{"formula": "K2YbCdAs2", "sg": "No. 115", "xc": "r²SCAN", "r2SCAN Eg w/o SOC [eV]": 0.19}